Crystal; Symmetry; Method; Result; experiment
orthorhombic LiCa2Si3; Pnnm; r2SCAN; "theoretical density 2.21 g cm⁻³; energy above the lowest-energy combination of other phases -11 meV per atom; E_coh 3.81 eV/atom; DOS at EF 0.17 per eV per atom"; -
AlB2-type zirconium diboride; -; LDA; "theoretical density 6.32 g cm⁻³; energy above the lowest-energy combination of other phases -292 meV per atom; DOS at EF 0.09 per eV per atom"; density = 6.09 g/cm³ (AlB2 type, X-ray density)
monoclinic HgC4N2H14Br4; P2_1/c; r²SCAN+D4; "theoretical density 3.33 g cm⁻³; energy above the lowest-energy combination of other phases 46 meV per atom"; -
TiGeO4; Cmmm; r²SCAN+rVV10; "theoretical density 5.19 g cm⁻³; energy above the lowest-energy combination of other phases 12 meV per atom; E_coh 6.00 eV/atom"; -
trigonal Ge3Te2Se; P-3m1; r²SCAN+rVV10; "theoretical density 6.21 g cm⁻³; energy above the lowest-energy combination of other phases 64 meV per atom; E_coh 3.38 eV/atom"; -
In7Ga24VN32; P-43m; r2SCAN; "theoretical density 6.30 g cm⁻³; energy above the lowest-energy combination of other phases 71 meV per atom; E_coh 4.28 eV/atom; DOS at EF 0.03 per eV per atom"; -
hexagonal YNiIn; P-62m; r2SCAN; "theoretical density 7.26 g cm⁻³; energy above the lowest-energy combination of other phases 3 meV per atom; E_coh 4.27 eV/atom; DOS at EF 0.89 per eV per atom"; -
UH3CPO5; P-1; r²SCAN+rVV10; "theoretical density 4.13 g cm⁻³; energy above the lowest-energy combination of other phases 110 meV per atom; E_coh 5.42 eV/atom"; -
tetragonal WBe8Ge4Si3P16; I-4; r2SCAN; "theoretical density 3.37 g cm⁻³; energy above the lowest-energy combination of other phases 75 meV per atom; E_coh 4.13 eV/atom"; -
rhombohedral Ta6W; R-3; PBEsol; "theoretical density 17.37 g cm⁻³; energy above the lowest-energy combination of other phases 14 meV per atom; DOS at EF 1.06 per eV per atom"; -
orthorhombic Ni4GeAs; Pnma; r2SCAN; "theoretical density 8.87 g cm⁻³; energy above the lowest-energy combination of other phases 47 meV per atom; E_coh 4.44 eV/atom; DOS at EF 0.32 per eV per atom"; -
trigonal GeSb4Se4; P-3m1; r²SCAN+rVV10; "theoretical density 5.93 g cm⁻³; energy above the lowest-energy combination of other phases 35 meV per atom; E_coh 3.06 eV/atom; DOS at EF 0.01 per eV per atom"; -
rhombohedral Mg4VO5; R-3m; r2SCAN; "theoretical density 4.04 g cm⁻³; energy above the lowest-energy combination of other phases 7 meV per atom; E_coh 5.40 eV/atom"; -
CaPt4Si2; Pnma; r2SCAN; "theoretical density 12.61 g cm⁻³; energy above the lowest-energy combination of other phases 142 meV per atom; E_coh 5.71 eV/atom; DOS at EF 0.23 per eV per atom"; -
rhombohedral SnAs3; R-3m; r2SCAN; "theoretical density 5.84 g cm⁻³; energy above the lowest-energy combination of other phases 0 meV per atom; E_coh 3.01 eV/atom; DOS at EF 0.22 per eV per atom"; -
AgZn7Ni8O16; R-3m; HSE06; "theoretical density 6.98 g cm⁻³; energy above the lowest-energy combination of other phases 113 meV per atom"; -